Calculated properties

WZnO$_{3}$F$_{2}$ (No. 63) by r²SCAN → cohesive energy per atom with spin-orbit coupling (SOC) 5.17 eV atom⁻¹
Ru$_{3}$Sc$_{3}$AsP$_{2}$ (No. 189) by r²SCAN → bulk modulus B$_{0}$ 182 GPa
RuRh$_{3}$Sr$_{8}$O$_{16}$ (No. 82) by r²SCAN → Ru magnetic moment 1.39 μB
FeGe$_{2}$ (iron digermanide) (No. 12) by r²SCAN → bulk modulus B$_{0}$ 105 GPa
FrSbF6 (R-3) by r²SCAN → in-plane (ab) hole effective mass 13 mₑ, hole effective mass along the c axis 24 mₑ
V$_{2}$Sc$_{3}$Si$_{3}$ (No. 193) by r²SCAN → average Bader volume per Sc atom 11.9 Å^3, average Bader volume per V atom 12.2 Å^3, average Bader volume per Si atom 23.3 Å^3
LaTeO$_{4}$Cl (No. 12) by r²SCAN → electron DOS effective mass 2.0 mₑ, effective density of states in the conduction band at 300 K 7.3e+19 cm^-3, energy separation to the next conduction band 0.22 eV, effective mass of holes 2.2 mₑ, effective hole mass for density of states calculations 9.7 mₑ, 300 K effective density of valence-band states N$_{V}$ 7.6e+20 cm^-3
Bi$_{3}$In$_{8}$ (No. 12) by r²SCAN+rVV10 → electron occupation of the 5s subshell per indium atom 1.4, occupied In 5s band centre relative to E$_{F}$ -4.51 eV, electron occupation of the 5p subshell per indium atom 1.6, electron occupation of the 6s subshell per bismuth atom 1.8, occupied Bi 6s band centre relative to E$_{F}$ -10.63 eV, electron occupation of the 6p subshell per bismuth atom 3.0
Zn$_{2}$Au$_{3}$Ta (No. 123) by r²SCAN → V$_{zz}$(Ta) 17.3 ×10²¹ V/m², EFG asymmetry parameter η at the Ta site 0.00, Ta quadrupolar coupling constant C$_{Q}$ (absolute value) 1326 MHz, highest NQR transition frequency for Ta 284 MHz, V$_{zz}$(Zn) -0.57 ×10²¹ V/m², EFG asymmetry parameter η at the Zn site 0.00
Sc$_{6}$PS$_{3}$ (No. 11) by r²SCAN → ⟨q$_{Bader}$⟩(Sc) 1.26 e, ⟨q$_{Bader}$⟩(P) -2.15 e, ⟨q$_{Bader}$⟩(S) -1.81 e
CrB$_{6}$H$_{16}$ (No. 2) by HSE06 → calculated minimum direct band gap 3.46 eV
CaMgSn (Pnma) by r²SCAN → onset of interband transitions 0.87 eV, percentage of solar radiation absorbed by an opaque slab 48 %, luminous transmittance of a 10 nm thick film 12 %, width of the energy range where the principal components of Re ε differ in sign 0.00 eV, average interband contribution to Im(ε) in the 800–2500 nm range 3.3
BaCuGaGe2 (I-4m2) by r²SCAN → distance between the nearest copper and germanium atoms 2.60 angstrom, distance between the nearest gallium and germanium atoms 2.60 angstrom, distance between the nearest barium and germanium atoms 3.44 angstrom
AlGa$_{4}$Co (No. 140) by r²SCAN → Co 3d contribution to N(E$_{F}$) in states per eV per Co atom 0.56, Ga 4s contribution to N(E$_{F}$) in states per eV per Ga atom 0.072, Ga 4p contribution to N(E$_{F}$) in states per eV per Ga atom 0.29, Al 3p contribution to N(E$_{F}$) in states per eV per Al atom 0.12
Ag$_{4}$Mg$_{5}$ (No. 139) by r²SCAN → Drude plasma frequency 7.07 eV, root-mean-square Fermi velocity 11.5 ×10⁵ m/s, bulk resistivity × electron mean free path 11.7 ×10⁻¹⁶ Ω m², smallest principal plasma frequency 6.96 eV, largest intraband plasma frequency 7.30 eV, figure of merit ρλ along the optimal transport axis 11.4 ×10⁻¹⁶ Ω m²
Ga$_{3}$Pd (No. 62) by r²SCAN → imaginary part of the interband dielectric function at 3 eV 15, imaginary part of the interband dielectric function at 5 eV 6.8
InCu$_{2}$Bi$_{2}$O$_{4}$Se$_{2}$ (No. 139) by r²SCAN+rVV10 → free-carrier plasma energy without interband screening 1.88 eV, minimum unscreened plasma energy over polarizations 0.29 eV, lowest plasmon energy ħω_pl 1.16 eV, width of the transparent window on the high-energy side of the plasmon 0.80 eV, percentage of solar radiation absorbed by an opaque slab 71 %, luminous transmittance of a 10 nm thick film 73 %
BiIrF8 (P21/m) by r²SCAN+rVV10 → 44 component of the elastic stiffness tensor in Voigt notation 11.9 GPa, 55 component of the elastic stiffness tensor in Voigt notation 14.1 GPa, 66 component of the elastic stiffness tensor in Voigt notation 9.8 GPa, 15 component of the elastic stiffness tensor in Voigt notation 6.5 GPa, 25 component of the elastic stiffness tensor in Voigt notation 2.8 GPa, 35 component of the elastic stiffness tensor in Voigt notation 0.0 GPa
Eu(H2PO4)2 (P1) by r²SCAN+rVV10 → electron occupation of the 3p subshell per phosphorus atom 0.8, P 3p-band center vs. VBM (occupied states) -9.64 eV, electron occupation of the 2p subshell per oxygen atom 4.3, O 2p-band center vs. VBM (occupied states) -7.66 eV
V6SnSb (Pm-3) by r²SCAN → formation energy per atom -0.20 eV atom⁻¹
Zr3Ru5B2 (P4/mbm) by r²SCAN → colour parameter L* 78, CIELAB a* -2, yellowness (b*) -3, CIE 1976 a,b chroma 3
LaCuAg2 (C2/c) by r²SCAN → V$_{zz}$(La) -6.94 ×10²¹ V/m², EFG asymmetry parameter η at the La site 0.42, La quadrupolar coupling constant C$_{Q}$ (absolute value) 34.6 MHz, highest NQR transition frequency for La 7.27 MHz, V$_{zz}$(Cu) 7.28 ×10²¹ V/m², EFG asymmetry parameter η at the Cu site 0.13
RbO$_{2}$ (rubidium superoxide) (No. 71) by r²SCAN → O magnetic moment 0.32 μB
C$_{8}$H$_{15}$FN$_{6}$O$_{4}$S (No. 2) by r²SCAN+rVV10 → energy separation ΔE to the next valence band 0.01 eV